At the PBEsol level, a (101) slab of tetragonal Sr2Cu6As5 (space group I4/mmm) (4.1 Å thin film) shows a DOS near EF (about ±0.2 eV) of 0.247 states/eV per atom.

At the HSE06 level, a (100) slab of orthorhombic ordered Ba0.5Sr0.5Au2 (space group Immm) (4.7 Å thin film) (remark: doubtful) shows a DOS near EF (about ±0.2 eV) of 0.325 states/eV per atom.

According to r²SCAN, a (110) slab of cubic CuZnAs (space group F-43m) (10.1 Å thin film) has a DOS near EF (about ±0.2 eV) of 0.206 states/eV per atom.

According to LDA, a (0001) slab of rhombohedral Sr4Pt2Au (space group R-3m) (8.5 Å thin film) has a DOS near EF (about ±0.2 eV) of 0.489 states/eV per atom.

At the PBEsol level, a (101) slab of tetragonal Y5CuGa4 (space group P4/mmm) (3.4 Å thin film) shows a DOS near EF (about ±0.2 eV) of 1.072 states/eV per atom.

According to PBEsol, tetragonal Ti8Nb (space group I4/mmm) has a DOS near EF (about ±0.2 eV) of 1.603 states/eV per atom, a G_VRH of 28.46 GPa, a Hill-averaged Young's modulus of 79.21 GPa, a C11 of 171.4 GPa, a C12 of 79.71 GPa and a C13 of 116.0 GPa.

At the r2SCAN+SOC level, a (10-10) slab of hexagonal Y3PtPd2Sn3 (space group P-62m) (12.9 Å thin film) shows a DOS near EF (about ±0.2 eV) of 0.520 states/eV per atom.

At the HSE06 level, a (110) film of Pd2AuBi (about 9 Å thick, with Cu for the outermost Au) (remark: doubtful) shows a DOS near EF (about ±0.2 eV) of 0.384 states/eV per atom.

According to HSEsol, a (110) slab of tetragonal Nb3W4Mo (space group P4mm) (4.5 Å thin film) has a DOS near EF (about ±0.2 eV) of 0.993 states/eV per atom.

At the rev-vdW-DF2 level, a (001)-oriented slab of Sc3Ir2Ga4 (thickness ≈ 14 Å, indices referred to the ordered cell, Al substituted for the outermost Ga) shows a DOS near EF (about ±0.2 eV) of 0.569 states/eV per atom.

At the optB88-vdW level, a (110) slab of cubic CaYPt2 (space group Fm-3m) (12.1 Å thin film) (remark: doubtful) shows a DOS near EF (about ±0.2 eV) of 0.556 states/eV per atom.

According to r²SCAN, a (100) slab of tetragonal Rh2CoSb (space group I4/mmm) (5.9 Å thin film) has a DOS near EF (about ±0.2 eV) of 0.835 states/eV per atom, a spin polarisation in the vicinity of the Fermi level of -15.02 % and a largest atomic spin magnetic moment of 2.130 μB.

At the MS-B86bl level, tetragonal TiPdNiAu (space group I-4m2) shows a DOS near EF (about ±0.2 eV) of 0.379 states/eV per atom and a Fermi velocity averaged over the Fermi surface of 4.667 10⁵ m/s.

According to r2SCAN+SOC, the (100) surface of SrAg2SbAs (space group P4/nmm) (6.9 Å film) (remark: doubtful) has a DOS near EF (about ±0.2 eV) of 0.481 states/eV per atom.

At the BEEF-vdW level, BaTiBi3 (space group P63/mmc) shows a DOS near EF (about ±0.2 eV) of 0.596 states/eV per atom.

At the HSE06 level, the (110) surface of Pd5Zn4Al (space group P4/mmm) (8.8 Å film) (remark: doubtful) shows a DOS near EF (about ±0.2 eV) of 0.240 states/eV per atom.

At the HSE06 level, a (100) slab of monoclinic CoAg3Cu2 (space group C2/m) (8.2 Å thin film) shows a DOS near EF (about ±0.2 eV) of 0.310 states/eV per atom, a spin polarisation in the vicinity of the Fermi level of -5.06 % and a largest atomic spin magnetic moment of 1.958 μB.

According to r2SCAN+SOC, Ta5W (space group Cmmm) has a DOS near EF (about ±0.2 eV) of 1.091 states/eV per atom.

At the PBEsol level, trigonal Cu3In2 (space group P-3m1) shows a DOS near EF (about ±0.2 eV) of 0.243 states/eV per atom.

According to r2SCAN+SOC, the (001) surface of WMo2Si6 (space group Fmmm) (20.3 Å film) has a DOS near EF (about ±0.2 eV) of 0.238 states/eV per atom.

According to rMS-RPBEl, orthorhombic TiPt (space group Pnma) has a DOS near EF (about ±0.2 eV) of 0.599 states/eV per atom.

According to HSE12s, a (100) slab of tetragonal ScRuNiSi2 (space group I-4m2) (5.8 Å thin film) has a DOS near EF (about ±0.2 eV) of 0.477 states/eV per atom.

According to r²SCAN, rhombohedral PtNi2Ge4 (space group R-3m) has a DOS near EF (about ±0.2 eV) of 0.315 states/eV per atom.

At the LDA level, trigonal MnSbTe (space group P3m1) shows a DOS near EF (about ±0.2 eV) of 0.557 states/eV per atom, a Fermi velocity averaged over the Fermi surface of 5.522 10⁵ m/s, a spin polarisation in the vicinity of the Fermi level of -7.12 % and a largest atomic spin magnetic moment of 2.855 μB.